SCAN+rVV10 gives a (11-20)-oriented surface of MgBe$_{2}$Zn$_{2}$S$_{5}$ in R3m, rhombohedral (d$_{slab}$ = 7.3 Å) an electron affinity (EA) of 2.97 eV.